First-principles data

Within r²SCAN+rVV10, PbVO<sub>3</sub> [P4mm] is found to have a computed band gap E<sub>g</sub> of 0.95 eV.
Within r²SCAN+rVV10, a (112̄4)-oriented surface of YTbB₄ [P6/mmm] is found to have a γ<sub>surf</sub> of 2.21 J/m².
HgMn<sub>6</sub>O<sub>13</sub> [R-3] was studied in r²SCAN+U (remark: the magnetic order is undecided), where its largest local moment equals 2.66 μ_B, its magnetization equals 0.84 T and its lowest energy among non-FM spin configurations, referenced to FM equals 0.0 meV per magnetic atom.
Within r2SCAN meta-GGA, the (001) face of NaBa<sub>24</sub>N<sub>8</sub>F<sub>23</sub> [Cm] (remark: may be polar) is found to have a γ<sub>surf</sub> of 0.31 J/m².